NpCo2Si2 (I4/mmm) by DFT (r2SCAN) (remark: not the ground state) -> near-Fermi-level density of states (DOS, window half-width ≈ 0.2 eV) 0.753 states/eV per atom, spin polarisation of the electronic states near the Fermi level 41.48 %, largest on-site spin moment 3.321 Bohr magnetons
WMoC (No. 29), -1.6% uniaxial strain along [001] by DFT (r2SCAN) -> length of lattice vector a 6.085 Å, unit-cell edge length b 4.762 Å, unit-cell parameter c 5.131 Å, crystallographic density Dx 13.04 g/cm³, mean NN distance 2.089 Å, shortest C–X distance (X in the first shell) 2.088 Å
WNi8 (I4/mmm) by DFT (r2SCAN) -> elastic tensor component C33 321.1 GPa, elastic tensor component C44 144.9 GPa, Poisson's ratio (Hill) 0.323, aggregate compressional wave velocity VP 5.833 km s⁻¹, isotropic aggregate VS 2.980 km s⁻¹, Debye temperature from elastic constants 447.8 K
Sc4AgMg2In (No. 166) by DFT (r2SCAN) -> atomic volume 21.9 Å^3/atom